optB86b-vdW predicts that C3Ta2Ti2 [C2/m] (in the unit cell of Cr2Ta2C3) has a computed band-gap energy of 0.0 eV.
hybrid DFT (HSE06) gives CN3RuTi3 [P4mm] a computed band-gap energy of 0.0 eV.
SG4 predicts that Al3Hf2W [R-3m] has a computed band-gap energy of 0.0 eV.
DSH predicts that InGa2P3 [Cmc21] (+2.4% biaxial strain in the (100) plane, other dimensions held) has a computed band-gap energy of 1.8 eV.
DFT (PBEsol) gives AgAl3Ti2 [Cmmm] ((010)-plane biaxial strain: -1.5%) a computed band-gap energy of 0.0 eV.
hybrid DFT (HSE06) predicts that Bi2O2Te [I4/mmm] ((001)-plane biaxial strain: +1.6%) has a computed band-gap energy of 0.2 eV.
MS2 gives ReV3 [Fm-3m] a computed band-gap energy of 0.0 eV. As measured, ReV3 (A15, Pm-3n) has a band gap of 0 eV (a metal, no gap).
revTPSS gives L12 Au3Ni a computed band-gap energy of 0.0 eV.
DFT (PBEsol) gives CaCuRuSi2 [I-4m2] a computed band-gap energy of 0.0 eV.
hybrid DFT (HSE06) predicts that AlBrCuGaS3 [Cm] (shear strain of +4.5% between the [001] and [010] directions) has a computed band-gap energy of 2.5 eV.
HISS predicts that Al7As5Sb2 [R3m] (under 3 GPa pressure) has a computed band-gap energy of 1.2 eV.
DFT (r2SCAN) gives ordered Sr0.5Ca0.5Se3 [P-4] (in the unit cell of SrCaS6) a computed band-gap energy of 1.1 eV.